Computed values

crystal & system & theory & remark & transition-state energy relative to the isolated neutral dangling bond, gas-phase H2 and a hole at the Ge valence-band maximum [eV] \\
\hline
near-interface Ge dangling bond backed by three Ge, SiO2 on Ge(001) & 1.1 Å into the Ge from interface 2, total charge +1, reaction: Ge-H + H on an anion → bare Ge + H2 & r2SCAN & one path at one site in one model; r2SCAN's zero-point terms may not suit the hybrids; not checked against measurements & 0.70 \\